Calculated properties

r²SCAN+SOC run on BaNiSnGe2 [I4mm, #107] finished: cell volume per atom = 22.1 Å^3/atom
r²SCAN+SOC run on CaIrSn [P4/nmm, #129], (001)-plane biaxial strain: +1.5% finished: cell volume per atom = 23.6 Å^3/atom
HSE06 run on Ta5WCN5 [P3m1, #156] finished: cell volume per atom = 10.7 Å^3/atom
r2SCAN run on GaAl2AsP2 [Cm, #8] finished: cell volume per atom = 21.2 Å^3/atom